Computed values

bare CoSi2(111) slab whose topmost trilayer is Si–Co–Si, F atom (bonded to Ta; one of 3 alike) of intact adsorbed TaF5, coverage 0.91 per nm² by PBEsol ΔSCF on r2SCAN+rVV10 geometries (remark: its lab check passed, but had no case like this; partly dissociated, with a bond stretched by over 18%) → F 1s binding energy (referenced to the Fermi level, calibrated to one measured line) 684.99 eV
adsorbate-free Mo(110), F atom (bonded to Ti) of intact adsorbed TiF4, coverage 0.89 per nm² by PBEsol ΔSCF on r2SCAN+rVV10 geometries (remark: its lab check passed, but had no case like this) → F 1s binding energy (referenced to the Fermi level, calibrated to one measured line) 684.09 eV